DFT results

Q: What does rev-vdW-DF2 give for the band of the O-H stretch of weakly hydrogen-bonded OH bonded to Ga (one mode per cell) at the reacting site before the step O-H* + Si2Cl6 → O-Si(SiCl3)Cl2* + HCl (SiCl3 = trichlorosilyl) on amorphous InGaZnO4 with 6.9 OH per nm² (1.2 nm² cell) (remark: not checked against measurements; one small patch, and a learned potential made the glass)?
A: The out-of-plane IR intensity per cell is 5.7 km/mol.

Task: estimate the PBEsol result for the band of the O-H stretch of hydrogen-bonded OH bonded to Si (one mode per cell) at the reacting site after the step O-HfCl3* + H2S → O-HfCl2(SH)* + HCl (earlier: HfCl4 binds at O-H and loses Cl as HCl) on OH-terminated α-cristobalite SiO2(101) with 4.9 single Si-OH groups per nm² (lateral cell size 1.6 nm²) (remark: not checked against measurements; the product may have lower forms).
Answer: out-of-plane IR intensity per cell 260 km/mol

Q: What does PBEsol give for the band of the rock of CH3 bonded to Si (mixed with the antisymmetric Si-C stretch of CH3 bonded to Si; the 3rd highest in wavenumber of 3 such; 2 modes per cell) at the reacting site after the step O-H* + SiMe3(NMe2) → O-SiMe3* + HNMe2 on hydroxylated (1-102) surface of α-Al2O3 at OH coverages of 4.1 nm⁻² (terminal) and 4.1 nm⁻² (bridging) (lateral cell size 1.2 nm²) (remark: not checked against measurements; the product may have lower forms; rough, from few k-points)?
A: The absolute IR intensity A per cell (E ∥ surface, both directions summed) is 3.8 km/mol.

Task: estimate the r²SCAN+rVV10 result for the band of the bend of NH bonded to two Si (mixed with the antisymmetric Si-N stretch of NH bonded to two Si; the 2nd highest in wavenumber of 3 such; 3 modes per cell) on amorphous Si3N4 with 4.3 NH2 and 4.3 NH per nm² (1.2 nm² cell) (remark: not checked against measurements; one small patch, and a learned potential made the glass).
Answer: out-of-plane IR intensity per cell 26 km/mol

Task: estimate the rev-vdW-DF2 result for the band of the Ru-O stretch of O bonded to C and Ru (one mode per cell) at the reacting site after the step CoCp(CO)2 → Co(C5H5)(CO)* + CO* on bare Ru(0001) (1.0 nm² cell) (remark: not checked against measurements; the product may have lower forms).
Answer: out-of-plane IR intensity per cell 0.0 km/mol

Task: estimate the r²SCAN+rVV10 result for the band of the Si-Si stretch of SiH3 bonded to Si (mixed with the motion of the slab's own bonds; one mode per cell) at the reacting site after the step Si2H6(g) → SiH3* + SiH3* (at the two atoms of one dimer (bare Si and bare C)) on Si(001)-2×1 with adsorbed H on all spectator sites (lateral cell size 2.4 nm²) (remark: not checked against measurements; the product may have lower forms; less sure, as it couples to atoms that were held).
Answer: out-of-plane IR intensity per cell 0.4 km/mol

Q: What does rev-vdW-DF2 give for the band of the symmetric Mo-C stretch of CH3 bonded to three Mo (one mode per cell) at the reacting site after the step Pt(MeCp)Me3 → Pt(MeCp)Me2* + Me* on clean Mo(110) (lateral cell size 1.1 nm²) (remark: not checked against measurements; other bonds also changed, which the equation doesn't show; the product may have lower forms)?
A: The out-of-plane IR intensity per cell is 0.2 km/mol.

Q: What does rev-vdW-DF2 give for the band of the Al-O stretch of O bonded to Al and two Hf (mixed with the skeletal bend at Hf bonded to C and six O; one mode per cell) at the reacting site after the step O-H* + AlMe3 → O-AlMe2* + CH4 on hydroxylated monoclinic HfO2(-111) slab carrying 2.3 bridging and 2.3 terminal OH groups per square nanometer (lateral cell size 1.3 nm²) (remark: not checked against measurements; the product may have lower forms)?
A: The out-of-plane IR intensity per cell is 120 km/mol.

Task: estimate the r²SCAN+rVV10 result for the band of the symmetric C-H stretch of CH2 bonded to C and S (one mode per cell) at the reacting site after the step EtSH → SEt* + H* (EtSH dissociates at a bond to H) on clean Co(0001) (lateral cell size 0.8 nm²) (remark: not checked against measurements; the product may have lower forms).
Answer: out-of-plane IR intensity per cell 2.0 km/mol

Task: estimate the rev-vdW-DF2 result for the band of the wag of BH2 bonded to Ge (one mode per cell) at the reacting site after the step BH3(g) → BH2* + H* (at two bonded surface atoms (bare Ge and bare Ge)) on Ge(110) covered with hydrogen except at the reacting site (lateral cell size 1.4 nm²) (remark: not checked against measurements; the product may have lower forms).
Answer: out-of-plane IR intensity per cell 2.5 km/mol

Task: estimate the PBEsol result for the band of the symmetric C-H stretch of CH3 bonded to N (2 modes per cell) at the reacting site after the step SiMe3(NMe2) → SiMe3* + NMe2* on clean β-Ga2O3(010) surface (lateral cell size 1.4 nm²) (remark: not checked against measurements; the product may have lower forms).
Answer: out-of-plane IR intensity per cell 55 km/mol

Task: estimate the r²SCAN+rVV10 result for the band of the rock of CH3 bonded to N (mixed with the skeletal bend at N bonded to two C and two La; the 4th highest in wavenumber of 4 such; one mode per cell) at the reacting site after the step SiMe3(NMe2) → SiMe3* + NMe2* on bare hexagonal La2O3(0001) (lateral cell size 1.2 nm²) (remark: not checked against measurements; the product may have lower forms).
Answer: out-of-plane IR intensity per cell 1.8 km/mol

Q: What does PBEsol give for the band of the antisymmetric C-H stretch of CH3 bonded to Si (6 modes per cell) at the reacting site after the step O-H* + SiMe3(NMe2) → O-SiMe3* + HNMe2 on AlN(10-10) with OH and H coadsorbed one per site on all first-layer Al and N atoms respectively (lateral cell size 0.9 nm²) (remark: not checked against measurements; the product may have lower forms)?
A: The out-of-plane IR intensity per cell is 11 km/mol.